Task: estimate the MEAM (force field) result for TiCo (Pm3̄m, cubic) (under biaxial strain of +2% in the (110) plane, other dimensions fixed).
Answer: strain energy per atom 12.64 meV atom⁻¹ and mean in-plane normal stress in the tension-positive convention 7.734 GPa

Q: What does SG4 give for In₃Ga₄Sb₄As₃ (R3m, rhombohedral) (under biaxial strain of +3.6% in the (0001) plane, other dimensions fixed)?
A: The strain energy per atom is 25.21 meV atom⁻¹ and the mean in-plane normal stress in the tension-positive convention is 3.710 GPa.

Q: What does r²SCAN+rVV10 give for W₂Mo₂SeTe₇ (Cm, monoclinic) (biaxial ε_∥ = -1%, (100) plane)?
A: The strain energy per atom is 2.739 meV atom⁻¹ and the mean in-plane normal stress in the tension-positive convention is -1.687 GPa.

Task: estimate the HSE06 result for Fr₂ZnCdAs₂ (P6̄m2, hexagonal) (biaxial ε_∥ = +1.5%, (0001) plane).
Answer: strain energy per atom 4.535 meV atom⁻¹ and mean in-plane normal stress in the tension-positive convention 1.333 GPa

Task: estimate the PBEsol result for CdZn₃SnO₆ (R3m, rhombohedral) ([11̄00]–[0001] shear strain: +4.5%).
Answer: strain energy per atom 2.530 meV atom⁻¹ and shearing stress (τ) 1.429 GPa

Task: estimate the r2SCAN result for ordered Ga₀.₈Al₀.₂Sb (Cm, monoclinic) (biaxial ε_∥ = +1.6%, (112̄0) plane).
Answer: strain energy per atom 5.139 meV atom⁻¹ and mean in-plane normal stress in the tension-positive convention 1.808 GPa

Task: estimate the MACE-MPA-0 (machine-learned potential) result for Ta₂Cr (I4/mmm, tetragonal) (+1% strain along [110], no Poisson relaxation).
Answer: strain energy per atom 1.748 meV atom⁻¹ and uniaxial tensile stress (negative in compression) 3.493 GPa

Q: What does PET-OMat-S (machine-learned potential) give for Ni8Zn (I4/mmm) (+2% uniaxial strain along [110])?
A: The strain energy per atom is 1.892 meV atom⁻¹ and the uniaxial tensile stress (negative in compression) is 2.818 GPa.

Q: What does PBEsol give for Ca₂MgRhO₆ (R3̄, rhombohedral) (biaxial ε_∥ = -3.6%, (0001) plane) (remark: not the ground state; doubtful)?
A: The strain energy per atom is 27.03 meV atom⁻¹ and the mean in-plane normal stress in the tension-positive convention is -10.59 GPa.

Task: estimate the MACE-MPA-0 (machine-learned potential) result for ZnSiP₂ (zinc silicon phosphide) (Pna2₁, orthorhombic) (+0.75% uniaxial deformation along [100]).
Answer: strain energy per atom 0.369 meV atom⁻¹ and uniaxial tensile stress (negative in compression) 0.794 GPa

Q: What does rev-vdW-DF2 give for ReMoVSe₅Te (Cm, monoclinic) ([010]–[100] shear strain: +3.6%)?
A: The strain energy per atom is 2.274 meV atom⁻¹ and the shearing stress (τ) is 0.953 GPa.

Q: What does PET-OMat-S (machine-learned potential) give for WZ indium phosphide (biaxial ε_∥ = -1.6%, (101̄0) plane)?
A: The strain energy per atom is 4.849 meV atom⁻¹ and the mean in-plane normal stress in the tension-positive convention is -1.880 GPa.

Q: What does r2SCAN give for Si₃As₄ (P4̄3m, cubic) (-4.5% strain along [111], no Poisson relaxation)?
A: The strain energy per atom is 21.42 meV atom⁻¹ and the uniaxial tensile stress (negative in compression) is -7.309 GPa.

Q: What does MACE-MPA-0 (machine-learned potential) give for a free-standing 2D crystal of HfZrTaS₆ (+1.2% in-plane biaxial strain)?
A: The strain energy per atom is 3.255 meV atom⁻¹ and the mean in-plane 2D stress (positive = tensile) is 1.129 N/m.

Task: estimate the HSE06 result for Si (Ia-3) (-1.5% uniaxial strain along [110]).
Answer: strain energy per atom 2.241 meV atom⁻¹ and uniaxial tensile stress (negative in compression) -2.699 GPa

Q: What does PBEsol give for Pd₈Sn₃ (C2/m, monoclinic) (+4.5% uniaxial deformation along [100])?
A: The strain energy per atom is 7.313 meV atom⁻¹ and the uniaxial tensile stress (negative in compression) is 3.239 GPa.

Task: estimate the PET-MAD-S 1.6 (machine-learned potential) result for Cu₂GeSSe₂ (Cmc2₁, orthorhombic) ([100]–[010] shear strain: +1.12%).
Answer: strain energy per atom 0.218 meV atom⁻¹ and shearing stress (τ) 0.308 GPa

Q: What does EAM (force field) give for Ta₅Al (Cmmm, orthorhombic) (+2.25% uniaxial deformation along [010]) (remark: doubtful: it relaxed to a cell whose proportions differ from the given one's by over 8%)?
A: The strain energy per atom is 4.692 meV atom⁻¹ and the uniaxial tensile stress (negative in compression) is 3.719 GPa.

Task: estimate the MACE-MPA-0 (machine-learned potential) result for Au4InSb3 (Cmmm) (-0.75% biaxial strain in the (010) plane).
Answer: strain energy per atom 1.193 meV atom⁻¹ and mean in-plane normal stress in the tension-positive convention -1.094 GPa

Q: What does CHGNet 0.3.0 (machine-learned potential) give for brookite (titanium dioxide) (biaxial ε_∥ = -1.5%, (001) plane)?
A: The strain energy per atom is 3.578 meV atom⁻¹ and the mean in-plane normal stress in the tension-positive convention is -3.487 GPa.

Q: What does SevenNet-0 (machine-learned potential) give for CaCu₃PdZn₂ (Fmm2, orthorhombic) (biaxial ε_∥ = -0.8%, (001) plane)?
A: The strain energy per atom is 0.846 meV atom⁻¹ and the mean in-plane normal stress in the tension-positive convention is -1.107 GPa.

Task: estimate the PET-OMAD-S (machine-learned potential) result for Cd₃GeS₃Te (Amm2, orthorhombic) (biaxial ε_∥ = -3%, (001) plane).
Answer: strain energy per atom 6.804 meV atom⁻¹ and mean in-plane normal stress in the tension-positive convention -1.462 GPa

Q: What does PBEsol give for ordered Si₀.₅Sn₀.₅ (F4̄3m, cubic) (biaxial ε_∥ = +0.75%, (111) plane)?
A: The strain energy per atom is 1.218 meV atom⁻¹ and the mean in-plane normal stress in the tension-positive convention is 1.033 GPa.

Task: estimate the PBEsol result for MnNi₅Fe₂ (I4/mmm, tetragonal) (biaxial ε_∥ = -2%, (001) plane) (remark: doubtful).
Answer: strain energy per atom 7.484 meV atom⁻¹

Task: estimate the PET-MAD-S 1.6 (machine-learned potential) result for In3AlSb4 (P2/m) (+2.4% shear strain between [100] and [010]).
Answer: strain energy per atom 1.238 meV atom⁻¹ and shearing stress (τ) 0.629 GPa

Task: estimate the r2SCAN result for Pt₃Ir₂Co₅ (P3m1, trigonal) (biaxial ε_∥ = +1.5%, (0001) plane) (remark: doubtful).
Answer: strain energy per atom 7.971 meV atom⁻¹

Task: estimate the SevenNet-l3i5 (machine-learned potential) result for CsTmS₂ (R3̄m, rhombohedral) (biaxial ε_∥ = +2%, (0001) plane).
Answer: strain energy per atom 5.959 meV atom⁻¹ and mean in-plane normal stress in the tension-positive convention 1.629 GPa

Q: What does PET-OMat-S+D3(BJ) (machine-learned potential) give for chalcopyrite silver aluminium sulfide (under biaxial strain of +2% in the (100) plane, other dimensions fixed)?
A: The strain energy per atom is 7.382 meV atom⁻¹ and the mean in-plane normal stress in the tension-positive convention is 2.717 GPa.

Q: What does MACE-MPA-0 (machine-learned potential) give for IrCo₅Ni (Cmmm, orthorhombic) (biaxial ε_∥ = +1%, (100) plane)?
A: The strain energy per atom is 2.148 meV atom⁻¹ and the mean in-plane normal stress in the tension-positive convention is 2.883 GPa.

Q: What does r²SCAN+D3(BJ)+SOC give for Na₅NpO₆ (C2/m, monoclinic) (biaxial ε_∥ = +1.5%, (100) plane)?
A: The strain energy per atom is 2.315 meV atom⁻¹ and the mean in-plane normal stress in the tension-positive convention is 1.931 GPa.

Task: estimate the MACE-MPA-0 (machine-learned potential) result for In2Ga3P5 (Imm2) (+0.8% biaxial strain in the (100) plane).
Answer: strain energy per atom 1.342 meV atom⁻¹ and mean in-plane normal stress in the tension-positive convention 1.154 GPa

Q: What does SevenNet-l3i5 (machine-learned potential) give for PbSb2O6 (P-31m) (-0.75% uniaxial strain along [1-100])?
A: The strain energy per atom is 0.369 meV atom⁻¹ and the uniaxial tensile stress (negative in compression) is -1.028 GPa.